{"compound": "Pt3AuZn2", "space_group": "P4/mmm", "system": "(110) surface, 10.1 Å film", "method": "HSE", "remark": "doubtful", "density of states within about 0.2 eV of the Fermi energy [states/eV per atom]": 0.249}
{"compound": "CrMoN₄Ti₂", "space_group": "#156", "system": "(11-20) face, 4.2 Å thick film", "method": "HSE", "remark": "doubtful: the average over energy may be far from the value at the Fermi level itself, and can even change the other way", "density of states within about 0.2 eV of the Fermi energy [states/eV per atom]": 0.306}
{"compound": "A15 chromium", "method": "r²SCAN", "density of states within about 0.2 eV of the Fermi energy [states/eV per atom]": 0.509}
{"compound": "iron indium sulfide", "space_group": "#121", "system": "(101) face, 9.9 Å thick film", "method": "LDA", "density of states within about 0.2 eV of the Fermi energy [states/eV per atom]": 0.438, "spin polarization near EF [%]": -99.83, "largest atomic spin magnetic moment [Bohr magnetons]": 2.991}